Simulation summary

With PBE0@PBE, we obtain for monoclinic Mg2ZnO3 (space group C2/m, no. 12) a theoretical direct band gap of 5.715 eV.

Calculations on trigonal YScInN3 (space group P3m1, no. 156) with GGA-PBE (remark: doubtful: it includes the strain energy of another functional's geometry) yield an E_form of -1.07 eV per atom.

Calculations on trigonal SnMoS4 (space group P3m1, no. 156) with GGA-PBEsol yield a N(E) within ~0.2 eV of EF of 0.223 states/eV per atom.

With GGA-PBEsol, we obtain for lisitsynite (KBSi2O6) (uniaxial strain ∥ [001]: +1.5%) an electron effective mass m* of 0.52 m_0.

With RPBE+D3, we obtain for Zn2Cd3Sn3O8 (space group P4mm) (at 4 GPa) a N(E) within ~0.4 eV of EF of 0.208 states/eV per atom.

With PBE+D3(BJ), we obtain for 2H-tungsten(IV) selenide (uniaxial strain ∥ [1-100]: -1.6%) an a-axis lattice constant of 3.241 Å, a lattice constant c of 12.80 Å, a mass per unit volume of 9.656 g/cc, a ⟨dNN⟩ of 2.522 Å, a smallest first-neighbour distance of tungsten of 2.522 Å and a maximum distance from W to its first-shell neighbors of 2.534 Å. When unstrained WSe2 (2H, P63/mmc) is measured, a = 3.282, c = 12.937 Å. When unstrained WSe2 (P63/mmc) is measured, the density is 9.2 g/cm³.

Calculations on tetragonal WMoO6 (space group P4cc, no. 103) ((001) biaxial strain, ε = -1%) with SevenNet-0 (machine-learned potential) yield a strain energy per atom of 0.679 meV/atom and an average in-plane stress (σxx + σyy)/2 (tensile > 0) of -0.873 GPa.

Calculations on trigonal Ga2AlP3 (space group P3m1, no. 156) (uniaxial strain ∥ [1-100]: +1.2%) with PET-OMat-S (machine-learned potential) yield a strain energy per atom of 1.147 meV/atom and a longitudinal stress in uniaxial tension (+) or compression (−) of 1.482 GPa.

With PBE0@PBE, we obtain for a freestanding sheet of ZrSn2PtSe8 an E_vac − E_VBM of 6.50 eV.

Calculations on cubic Sb2CuSn (space group Fm-3m, no. 225) with GGA-PBE (remark: doubtful: it includes the strain energy of another functional's geometry) yield an E_form of 0.34 eV per atom.

Calculations on Sn3C2Ge (space group I-4m2) with PET-OMat-S (machine-learned potential) yield a wavenumber of the lowest-lying optical phonon at the Brillouin zone centre (negative if imaginary) of 69.15 1/cm.

With PBE+D3(BJ), we obtain for trigonal copper dichloride (space group P-3m1, no. 164) a mass per unit volume of 3.778 g/cc, a ⟨dNN⟩ of 2.421 Å, an a-axis lattice constant of 3.497 Å, a lattice constant c of 5.581 Å and a closest interatomic contact involving copper of 2.421 Å. In the lab, CuCl2 (C2/m) shows a density of 3.39 g/cm³ (293 to 298 K).

With GGA-PBEsol, we obtain for rhombohedral Li4NCl (space group R-3m, no. 166) (remark: doubtful) a mh* (harmonic average over directions) of 0.967 m_0.

With GGA-PBE, we obtain for rhombohedral dirhodium trisulfide (space group R-3c, no. 167) (at 6 gigapascals) a wavenumber of the lowest-lying optical phonon at the Brillouin zone centre (negative if imaginary) of 165.0 1/cm.

Calculations on orthorhombic Zn3S2Se (space group Imm2, no. 44) ((010) biaxial strain, ε = -2%) with GGA-PBEsol yield a strain energy per atom of 7.351 meV/atom and an average in-plane stress (σxx + σyy)/2 (tensile > 0) of -2.784 GPa.

Calculations on trigonal NbSSe (space group P-3m1, no. 164) with vdW-DF-cx yield an average volume per atom of 20.4 Å^3/atom.